thiospinel CuRh₂S₄
functional: r2SCAN meta-GGA
F_vib(50 K): 43 meV atom⁻¹
F_vib(100 K): 41 meV atom⁻¹
F_vib(200 K): 28 meV atom⁻¹
F_vib(298 K): 6 meV atom⁻¹
F_vib(600 K): -104 meV atom⁻¹
F_vib(1000 K): -308 meV atom⁻¹